DFT results

| formula | symmetry | case | method | remark | m$_e$* [m₀] |
|---|---|---|---|---|---|
| ordered PbZr$_{0.5}$Ti$_{0.5}$O$_3$ | #99 | +1% biaxial strain in the (001) plane, other dimensions held | DFT-LDA | doubtful | 0.81 |
| Al4TeSe2S | P3m1 | +1.5% shear strain between [1-100] and [11-20] | PBE+D3(BJ) | - | 0.44 |
| ordered HfTe$_{0.5}$Se$_{0.5}$S | - | freestanding sheet, +0.5% biaxial strain in its plane | DFT (PBEsol) | - | 0.35 |
| Al$_2$GaN$_2$Sb | #4 | - | LAK | - | 0.29 |
| HfO$_6$SnSr$_2$ | #123 | at 10 GPa | DFT (PBE) | - | 0.33 |
| ordered Mg$_{0.5}$Zn$_{0.5}$Se | #8 | +1.6% biaxial strain in the (100) plane | LAK | - | 0.19 |
| ordered WSe$_{1.5}$S$_{0.5}$ | - | freestanding sheet | GFN1-xTB (tight binding) | - | 0.46 |
| LuO$_3$Y | #156 | - | BLYP | - | 0.47 |